First-principles data

crystal & symmetry & system & functional & remark & result \\
\hline
Bi$_{16}$MgNi$_7$O$_{48}$ & C2/m, no. 12 & - & r²SCAN+U & - & volume 13 Å³ per atom \\
In$_2$SbAs & P-4m2, no. 115 & H in an interstitial position & the study of a defect (r²SCAN+rVV10, against HSE06's band edges) & - & defect's formation energy in mid-gap, under the growth that favours it 1.36 eV \\
RuPS & P21/c & - & r²SCAN+rVV10 & - & shear modulus 131 GPa; Young's modulus 319 GPa \\
Ti$_{30}$Ta$_6$C$_{30}$O & P2/m, no. 10 & NM calculation & r2SCAN meta-GGA & - & formation energy -1.0 eV per atom \\
LiNb2O5 & Cmcm & - & r2SCAN meta-GGA & - & elongation of the equilibrium shape 1.07; flatness of the equilibrium shape 1.04; share of the equilibrium shape on its main form of face 23 %; mean surface energy of the equilibrium shape 0.904 J/m²; formation energy of a 5 nm particle -2.662 eV per atom; sphericity of the equilibrium shape 0.95 \\
Fe$_5$Co$_6$Al & Immm, no. 71 & (100) face & r2SCAN meta-GGA & - & surface energy 2.7 J/m² \\
SbAs$_3$Te$_6$ & P2$_1$/m, no. 11 & - & r²SCAN+rVV10 & - & volume 31 Å³ per atom \\
MnCr$_2$S$_4$ & C2/m, no. 12 & - & r²SCAN+rVV10 & - & formation energy -1.1 eV per atom \\
Cu$_2$MnGeTe$_4$ & I-42m, no. 121 & - & r²SCAN+rVV10 & - & formation energy -0.2 eV per atom \\
Li$_4$Sr$_3$P$_4$ & Immm, no. 71 & - & the study of doping limits (r²SCAN, against HSE06's band edges) & - & n-type doping limit below the conduction-band bottom -0.248 eV; p-type doping limit above the valence-band top -0.62 eV \\
KBS2 & R-3c & - & r²SCAN+rVV10 & - & formation energy -1.0 eV per atom \\
CeGeSi & I4$_1$md, no. 109 & - & r2SCAN meta-GGA & - & formation energy -0.6 eV per atom \\
Bi$_3$FeNb$_{12}$O$_{36}$ & P1, no. 1 & - & r2SCAN meta-GGA & the magnetic order is undecided & magnetic moment 0.1 μB per atom \\
Lu$_2$ReIr$_3$ & P6$_3$/mmc, no. 194 & - & r²SCAN, from the Fermi surface & - & mean plasma frequency 4.18 eV \\
CaCu4Sn2 & I4/mcm & (101) surface & r2SCAN meta-GGA & - & work function 4.1 eV \\
Cd4Sn4O11 & P1 & - & r2SCAN meta-GGA & - & theoretical least direct gap 1.88 eV \\
Y2SiS & I41/amd & neutral S vacancy, S-rich & r2SCAN meta-GGA & - & formation energy 5.1 eV \\
cubic perovskite BaMoO$_3$ & Pm-3m, no. 221 & (210) face & r²SCAN+rVV10 & - & work function 2.4 eV \\
Sr$_{23}$Ca$_8$MoO$_{32}$ & P4/mmm, no. 123 & - & r2SCAN meta-GGA & - & shear modulus 62 GPa; Young's modulus 155 GPa \\
Zn$_3$Al$_2$SeS$_5$ & R3, no. 146 & bands: hse06, direction: fastest, kelvin: 300, field: 100, length: 50 & ensemble Monte Carlo (on r²SCAN's valleys corrected by HSE06) & - & mean velocity of electrons over their first 50 nm at 100 kV/cm 1.68 10⁷ cm/s; electron mobility along the field by Monte Carlo 320 cm²/(V s) \\
ScCuIn2 & Cmcm & - & r²SCAN+rVV10 & - & shear modulus 43 GPa; Young's modulus 112 GPa \\
V2Pt3 & Immm & - & r2SCAN meta-GGA & - & formation energy -0.6 eV per atom \\
MgRu$_2$Sb & Fm-3m, no. 225 & - & DFT (PBEsol) & - & density 9.56 g/cm³; energy above competing phases 40 meV/atom; states at Fermi level 0.47 per eV per atom \\
filled skutterudite Co$_4$SnSb$_{12}$ & - & - & r2SCAN meta-GGA & - & density 7.90 g/cm³; energy above competing phases 86 meV/atom; cohesive energy 3.15 eV/atom; states at Fermi level 0.36 per eV per atom \\